Calculated properties

Crystal & System & Method & Remark & Result \\
\hline
SiF$_2$ on Mo(110) with 14.3 preadsorbed Si atoms per nm² & 1.12 nm² cell & optB88-vdW//rev-vdW-DF2 & the same calculation in rev-vdW-DF2 missed its lab check on clean surfaces & E$_{ads}$ (negative if bound) -1.56 eV; ΔΔE_ads vs. clean surface (positive = weaker binding) 0.80 eV \\
NH$_2$ on bare low-quartz SiO$_2$(0001) with siloxane bridges & coverage 0.70 per nm², intact & RPBE-D3//r2SCAN+rVV10 & not checked against measurements & adsorption energy E$_{ads}$ (negative = exothermic) -0.17 eV \\
ScCp3 adsorbed on hydroxylated α-Al2O3(0001), with 15.3 bridging OH per nm² & coverage 0.73 per nm², intact & r2SCAN+rVV10 & not checked against measurements & adsorption energy E$_{ads}$ (negative = exothermic) -0.86 eV \\
CoCp2 adsorbed on Al/Co-terminated CoAl(110) & - & r2SCAN+rVV10//rev-vdW-DF2 & the same calculation in rev-vdW-DF2 missed its lab check; the program warned about an electronic state; the slab's lower magnetic state isn't used & E$_{ads}$ (negative if bound) -1.47 eV; E$_{form}$ (ref. Co(s), CH$_4$(g), H$_2$(g)) 12.34 eV \\
hexafluoroacetylacetone (enol) adsorbed on bare β-Ga2O3(010) & coverage 0.73 per nm², intact & r2SCAN+rVV10 & not checked against measurements; the surface is metastable, as it has a lower form; at best metastable, as a reacted form is lower in r2SCAN+rVV10; a bond of the surface opens & adsorption energy E$_{ads}$ (negative = exothermic) -2.53 eV \\
adsorbed SiH$_2$I$_2$ on Si(111):H with every surface Si site bearing one H & coverage 0.87 per nm², intact & rev-vdW-DF2//r2SCAN+rVV10 & not checked against measurements & adsorption energy E$_{ads}$ (negative = exothermic) -0.33 eV \\
BCl$_3$ on hydroxylated monoclinic HfO$_2$(001) with 7.6 bridging OH per nm² & coverage 0.95 per nm², intact & HSE06-D3//r2SCAN+rVV10 & not checked against measurements & adsorption energy E$_{ads}$ (negative = exothermic) -2.18 eV \\
aniline adsorbed on GaN(0001), with NH2 on three in four of the top Ga atoms and NH3 on the rest & coverage 0.95 per nm², intact & RPBE-D3//r2SCAN+rVV10 & not checked against measurements; the slab has an unscreened polarization field & adsorption energy E$_{ads}$ (negative = exothermic) -0.63 eV \\